takedaite (Ca$_3$(BO$_3$)$_2$) by r2SCAN -> calculated density 3.13 g cm⁻³, energy relative to the most stable decomposition products -52 meV/atom, cohesive energy 6.37 eV per atom [expt.: density 3.1 g/cm³ (takedaite, measured specific gravity)]